{"formula": "Ta2MoWSe8", "sg": "Imm2", "xc": "PBE+D3(BJ)", "a-axis lattice constant [Å]": 3.353, "lattice constant b [Å]": 25.36, "lattice constant c [Å]": 5.809}